{"formula": "ZnInF₃", "sg": "Pm3̄m", "xc": "r2SCAN+rVV10", "shear modulus [GPa]": 32, "E [GPa]": 86}